Q: What does harmonic transition-state theory on r2SCAN+rVV10//rev-vdW-DF2 give for the reaction BO* → B* + O* on Ru(10-15) (remark: the same calculation in rev-vdW-DF2 missed its lab check on barriers; the barrier may be too low, as DFT didn't follow the whole path)?
A: The log10 of the rate constant of the forward reaction in s⁻¹ at 200 °C is -5.0, the log10 of the rate constant of the forward reaction in s⁻¹ at 300 °C is -1.9, the log10 of the rate constant of the forward reaction in s⁻¹ at 400 °C is 0.2 and the lg(k_rev/s⁻¹) at 300 °C, site-normalised, unit coverages is 1.6.